We ran rev-vdW-DF2//r²SCAN+rVV10 on the reaction Si3H8(g) → Si3H7* + H* (dissociative adsorption) at two neighbouring rebonded atoms at a step's foot (bare Si and bare Si) on otherwise H-terminated Si(001)-(2×1) with rebonded SB steps (slab model with a 4.73 nm² lateral cell) (remark: not checked against measurements) and found that its reactant adsorption energy (negative if bound) is -0.83 eV and its reaction energy ΔE, separated reactants → product is -2.73 eV.